Simulation summary

Within LC-ωPBE-D3(BJ)/SMD//B3LYP-D4, the aqueous cleavage of the Si-O bond of Si(OH)2F-OSi(OH)3 (a cluster model of SiO2) by HF with H3O⁺ (3 further explicit waters, etchant at 1 mol/L, its parts already together, associative path) (remark: this method missed its lab check) is found to have a Gibbs energy barrier at 25 °C (largest rise from the reactants or any minimum reached first) of 44.5 kJ/mol and a log10 of the Eyring rate per bond in s⁻¹ (25 °C, 1 mol/L of preassociated etchant) of 5.0.
Within HSE06 ΔSCF on r2SCAN+rVV10 geometries, a C atom (in C2H5O3Zn; bonded to 2 H, O and C) of the adsorbed product of the step O-ZnEt* + O3 → O-Zn(CH2CH2-OOOH)* (earlier: ZnEt2 binds at O-H and loses Et as C2H6) on hydroxylated wurtzite ZnO(0001) with a bridging OH density of 5.6 × 10¹⁴ cm⁻² (0.92 nm⁻² coverage) (remark: its lab check passed, but had no case like this; the slab has an unscreened polarization field; the slab's own field lowers the top's lines by roughly 0.2 eV against the substrate's; the product may have lower forms) is found to have a core-level C 1s binding energy (from the vacuum level of the adsorbate-free surface, calibrated to one measured line) of 289.84 eV.
The O vacancy in ordered Hf0.5Zr0.5O2 (Pc) (polar orthorhombic phase, Hf and Zr in alternate (001) planes, charge +1, spin 1/2, on the O site with 1 Hf and 2 Zr at a mean 2.11 Å, about C1 symmetry, nucleus: O with 2 Zr at 2.11 to 2.36 Å and 2 Hf at 2.18 to 2.19 Å, 4.5 Å from the atom with the most spin) was studied in r2SCAN on HSE06 geometries, where its quadrupole coupling eQVzz/h of ¹⁷O equals -0.95 MHz and its net spin on the atom (in its Voronoi cell) equals 0.060 electrons.
a free-standing (-101) film of 8 cation layers cut from monoclinic (P21/c) HfO2 (with 1 × (3 O replaced by 2 N) on each face per 35 Å² cell) was studied in r2SCAN+rVV10 (remark: the same calculation in HSE06 missed its lab check; the k-mesh can miss a band edge), where its ionisation energy (from the bulk band edge, mean of both faces) equals 7.02 eV.
Within transition-state theory on r2SCAN-D4//PBE0-D3(BJ) with Lindemann falloff, the gas-phase reaction Co(EtCp)2 → Co(EtCp)(CH3) + cyclo[C(CH2)CHCHCHCH] (remark: the same calculation in ωB97M-V missed its lab check on main-group rates; the saddle lies below the separated products; a ground state's spin is unsure; a bond opens before this saddle, over an unknown barrier; the products need a change of spin) is found to have a log10 of an upper bound on the rate constant in s⁻¹ (300 °C, in 100 Pa of N2) of -8.7.
Within PBEsol on r2SCAN geometries, the γ-line for a rigid shift of 1/2[1-10] on the (111) plane of zinc selenide (ZnSe) (F-43m) (shuffle-set slip, 2×10²⁰ valence-band holes per cubic centimeter) (remark: not checked against measurements) is found to have a unstable stacking fault energy (also relaxed sideways) of 706 mJ/m².
perovskite-type SrTiO3 in which lanthanum replaces 1 of the strontium atoms and aluminum replaces 1 of the titanium atoms in 4 formula units (lowest arrangement found, (001) film clamped to the lattice of SrMoO3, space group P1, pseudocubic axes a ≤ b, single domain at 0 K and fixed strain) was studied in r2SCAN+rVV10 with PBEsol's Born charges and ε∞ (remark: this method missed its lab check; for one orientation of the dopants; the cell is polar, so this may be a frozen ferroelectric's response; omits the quantum motion that keeps real SrTiO3 non-polar), where its mean static permittivity equals 91.4, its static permittivity normal to the film equals 48.0, its static permittivity along a equals 113, its static permittivity along b equals 113 and its static permittivity along c equals 48.0.
Within HSE06, Hf0.5Zr0.5O2 in the tetragonal P42/nmc phase with 12.5% gadolinium and 12.5% tantalum substitution on the cation sublattice (fully relaxed Hf12Zr12Gd4Ta4O64 supercell, one special quasi-random structure) (remark: not checked against measurements; the tetragonal cell is distorted, and is tetragonal only on average) is found to have a shortest edge of the pseudocubic cell of 5.113 Å, a middle edge of the pseudocubic cell of 5.124 Å and a longest edge of the pseudocubic cell of 5.208 Å.
LiCu2Ge (Fm-3m) was studied in PBEsol + Boltzmann transport with electron-phonon scattering (remark: the same calculation in r2SCAN missed its lab check on Hall coefficients for a constant mean free path), where its ordinary weak-field Hall coefficient at 295 K (negative if electron-like) equals 1.26 ×10⁻¹⁰ m³/C and its phonon-limited Hall mobility at 295 K equals 19 cm²/(V s).
Interstitial W in zinc-blende cadmium sulphide was studied in r2SCAN with HSE06 band edges (remark: a lower state may be missing; a further charge may be stable), where its highest stable charge equals 4 e and its lowest stable charge equals 0.00 e.
Within ωB97X-D3(BJ), the gas-phase abstraction Ir(MeCp)(cod) + OH → Ir(cyclo[CH2CH2CHCHCH2CHCHCH])(MeCp) + H2O (cod: 1,5-cyclooctadiene) is found to have a reaction entropy at 298 K and 1 bar of 16.9 J/(mol K) and a zero-point contribution to the reaction enthalpy of -4.9 kJ/mol.
An O atom (bonded to 3 Ga; 2.75 Å from the defect) at an O vacancy holding one H (charge -1; as H on metal; the missing O was bonded to 3 Ga; nearest metals Ga at 1.6 Å, Ga at 1.9 Å, Ga at 2.4 Å, Ga at 3.2 Å and Ga at 3.5 Å) in amorphous Ga2O3 was studied in HSE06 on r2SCAN geometries (remark: such values missed their lab check; a learned potential made the glass; metals trap two of the electrons, and in HSE06 such forms are almost never as stable as charge +1; the sign means little, as η is near 1), where its quadrupole coupling C_Q of ¹⁷O equals -3.34 MHz.
Within r2SCAN+rVV10, the reaction Si-O + H2O → Si-OH + H-O of one molecule with one Si-O bond in amorphous SiO2 of low density (lowest found in a search over such bonds) (remark: this method missed its lab check on reaction energies; the glass is a bond-switching model) is found to have a reaction energy (from the free gas and the empty glass, negative if favourable) of -0.63 eV.
the aqueous equilibrium [Mn(H2O)6]²⁺ + C2H4O7P2⁴⁻ ⇌ [Mn(C2H4O7P2)(H2O)4]²⁻ + 2 H2O (ligand, in any protonation state: 1-hydroxyethane-1,1-diphosphonate) was studied in ωB97M-V/SMD//B3LYP-D4 with no outer waters (remark: this method missed its lab check; the method's mean absolute error on like measurements is 8.1 log units), where its log10 of the binding constant at 25 °C equals 27.4 and its standard Gibbs energy of reaction at 25 °C equals -156.2 kJ/mol.
the aqueous cleavage of the Si-O bond of Si-OH at a corner of the cube Si8O12, whose other corners bear H (a cluster model of SiO2) by HF with H3O⁺ (associative mechanism, not the lowest pathway located, 3 additional explicit waters, preformed etchant complex at 1 mol/L) was studied in PBE0-D3(BJ)/SMD//B3LYP-D4 (remark: this method missed its lab check), where its Gibbs energy barrier at 25 °C (largest rise from the reactants or any minimum reached first) equals 88.1 kJ/mol.
Within optB88-vdW//rev-vdW-DF2, the elementary step Ta(NH3)I4(ad) → TaI4(ad) + NH3(ad) on ε-TaN(10-11) terminated by N atoms (remark: this method puts whole depositions too far uphill) is found to have a reaction energy (each species adsorbed separately) of -0.54 eV.
Within a collision-limit estimate on ωB97M(2)//PBE0-D3(BJ), the gas-phase reaction Se(OMe)2 → Se(OMe) + OMe (remark: not checked against measurements) is found to have a log10 of an upper bound on the high-pressure rate constant in s⁻¹ (200 °C) of -8.3, a log10 of an upper bound on the high-pressure rate constant in s⁻¹ (300 °C) of -3.5 and a log10 of an upper bound on the high-pressure rate constant in s⁻¹ (400 °C) of -0.2.
Within RPBE//rev-vdW-DF2, the CH2C(O)CHC(CH)O adsorbate on Ru(10-11) (remark: the same calculation in rev-vdW-DF2 missed its lab check) is found to have a formation energy (against CH4(g), H2O(g) and H2(g)) of 6.87 eV.
The reaction [C2H3O2]* + Hf(MeCp)2Me(OMe) → Me* + [C2H3O2]Hf(MeCp)2(OMe) (Hf(MeCp)2Me(OMe) = methoxo(methyl)bis(methylcyclopentadienyl)hafnium) at a full inhibitor layer of acetic acid (bound by AcOH + NH2* → C2H3O2* + NH3; 4.3 per nm²) on a-Si3N4 with 4.3 NH2/nm² and 4.3 NH/nm² (simulation cell cross-section 1.16 nm²) was studied in ωB97M-V//r2SCAN+rVV10 (remark: not checked against measurements; its edge-sharing tetrahedra may be unusually reactive; one patch of a glass that a learned potential made; the slab has a lower form), where its reaction energy (from the separated reactants to the adsorbed products) equals -0.56 eV.
An O atom (bonded to 2 In and 1 Ga; 2.98 Å from the defect) at an O vacancy holding one H (charge +1; as H on metal; the missing O was bonded to 2 In and 1 Ga; nearest metals Ga at 1.8 Å, In at 2.2 Å, In at 3.0 Å, Ga at 3.7 Å and Ga at 3.7 Å) in a-InGaZnO4 was studied in r²SCAN (remark: such values missed their lab check; a learned potential made the glass), where its quadrupole coupling C_Q of ¹⁷O equals 5.24 MHz and its field-gradient asymmetry η equals 0.39.
Within r²SCAN, amorphous indium zinc oxide (In:Zn = 5:1 in atomic ratio) with interstitial hydrogen (independent structural model 1 with 174 atoms) (remark: a learned potential made the glass; not checked against measurements; the RPA puts such levels lower in energy) is found to have a transition level below conduction band (+1/-1, between each charge's most stable site, counting only the hydride at -1) of -1.35 eV.
The reaction GaH(g) → GaH* (adsorption of a growth species) on bare GaN(11-20) (slab area 1.14 nm² per cell) was studied in HSE06-D3(BJ)//r2SCAN+rVV10 (remark: its k-points omit Γ, so the gap may be too wide), where its calculated gap of the thin slab with its surface states (before adsorption) equals 3.96 eV, its highest occupied level of the slab (before adsorption, relative to vacuum) equals -6.64 eV, its lowest unoccupied level of the slab (before adsorption, relative to vacuum) equals -2.68 eV, its calculated gap of the thin slab with its surface states (with the molecule adsorbed) equals 3.03 eV, its highest occupied level of the slab (with the molecule adsorbed, relative to vacuum) equals -5.97 eV and its lowest unoccupied level of the slab (with the molecule adsorbed, relative to vacuum) equals -2.94 eV.
Within r2SCAN with semicore states, an O atom (bonded to 1 In, 1 Ga and 1 Zn at 1.92 to 2.16 Å) in In-Ga-Zn oxide (amorphous, 1:2:1 metal atomic ratio) (quenched structure 1, no defects) (remark: such values missed their lab check; a learned potential made the glass) is found to have a quadrupole coupling C_Q of ¹⁷O of 5.26 MHz.
Within HSE06, F substituting for O in wurtzite beryllium oxide (P63mc) (lowest formation energy configuration for each q) (remark: not checked against measurements) is found to have a relaxation volume (charge +1, Fermi level at the valence band top) of 2.1 Å³, a relaxation volume (charge +1, Fermi level at the conduction band bottom) of 10.1 Å³, a slope of the formation energy with tensile biaxial strain in the (001) plane (charge +1, Fermi level at the valence band top) of 5 meV/% and a slope of the formation energy with tensile strain under uniaxial stress along [100] (charge +1, Fermi level at the valence band top) of 2 meV/%.
H interstitial near the interface of coherent Si0.5Ge0.5 on Si(001) (4.2 Å deep in Si0.5Ge0.5 from interface 1, bonded to 2 Si in the +1 charge state and to 1 Si in the -1 state) was studied in HSE06 (remark: one site in one model; a metastable level; this method missed its lab check), where its transition level above valence band of Si (0/-1) equals 0.56 eV and its transition level below conduction band of Si (0/-1) equals 0.57 eV.
Within r2SCAN+rVV10, Ga/Cl co-substituted rutile TiO2 (1 Ti-site Ga and 1 O-site Cl per 8 f.u.) (lowest-energy configuration in the search, zero-stress geometry, symmetry Cm, a ≤ b along the parent rutile axes) (remark: not checked against measurements) is found to have a lattice constant a of 4.685 Å, a lattice constant b of 4.685 Å, a lattice constant c of 2.981 Å, a volume per formula unit of 32.65 Å³ and a largest deviation of a cell angle from 90° of 3.8 degrees.
Within PBEsol + harmonic transition-state theory on rescaled r2SCAN geometries and vibrations, O hopping between interstitial positions in iridium monosilicide (IrSi) (Pnma) (along [100], the slowest diffusion direction) (remark: not checked against measurements; one hop wasn't confirmed by a DFT saddle, so a barrier may be higher; most of the impurity would be trapped at vacancies, so a measured diffusivity would be lower) is found to have a log10 of the diffusivity in m²/s (100 °C) of -22.8, a log10 of the diffusivity in m²/s (400 °C) of -15.3, a log10 of the diffusivity in m²/s (800 °C) of -11.9, an activation energy of diffusion (Arrhenius slope at 400 °C) of 1.24 eV and a log10 of the diffusion prefactor D0 in m²/s (400 °C) of -6.0.
Within r2SCAN+rVV10, Mo(NtBu)2(NMe2)2 adsorbed on Si(100)-(2×1), with one OH and one H on each dimer, and every OH on the same side of the row (coverage 0.42 per nm², intact) (remark: not checked against measurements; at best metastable, as a reacted form is lower in r2SCAN+rVV10) is found to have an adsorption energy (negative if bound) of -1.00 eV.
the gas-phase dissociation Ni(O)H → NiH + O was studied in PBE0-D3(BJ)//ωB97X-D3(BJ) (remark: not checked against measurements; a ground state's spin is unsure), where its bond dissociation energy at 0 K equals 3.00 eV.
the gas-phase addition WO2Cl2 + H2 → W(OH)2Cl2 was studied in transition-state theory with Eckart tunneling on ωB97M-V//ωB97X-D3(BJ) (remark: not checked against measurements; needs a change of spin, so may be far slower; may be far slower at low pressure; a path in another spin may be far faster; strong spin-orbit coupling is left out), where its log10 of the rate constant in cm³ molecule⁻¹ s⁻¹ (100 °C, singlet path, high-pressure limit) equals -45.2, its log10 of the rate constant in cm³ molecule⁻¹ s⁻¹ (200 °C, singlet path, high-pressure limit) equals -39.3, its log10 of the rate constant in cm³ molecule⁻¹ s⁻¹ (300 °C, singlet path, high-pressure limit) equals -34.9 and its log10 of the rate constant in cm³ molecule⁻¹ s⁻¹ (400 °C, singlet path, high-pressure limit) equals -31.7.
Oxygen displaced off-center from the silicon lattice site in rhodium silicide (RhSi) (Pnma) was studied in PBEsol (remark: not checked against measurements), where its formation energy relative to that of O's most stable site (extreme Rh-rich limit, where a native defect costs no energy) equals 0.00 eV, its formation energy relative to that of O's most stable site (extreme Si-rich limit, where a native defect costs no energy) equals 4.17 eV and its formation energy relative to that of O's most stable site (chemical potentials midway between their two extremes) equals 1.16 eV.
Within DLPNO-CCSD(T)/CBS//B3LYP-D4 plus ωB97M-V/SMD solvation, H3O⁺-mediated hydrolysis of the P–O bond of PH(O)(OCH2CH3)-OCH2CH3 in water (associative pathway, 3 additional explicit waters, etchant concentration 1 mol/L) (remark: this method missed its lab check; the change with temperature is unreliable; a lower path may exist; probably too high, as the hydronium must stay beside the bond) is found to have a log10 of the Eyring rate per bond in s⁻¹ (80 °C, 1 mol/L of etchant) of -6.7 and a log10 of the Eyring rate per bond in s⁻¹ (160 °C, 1 mol/L of etchant) of -4.7.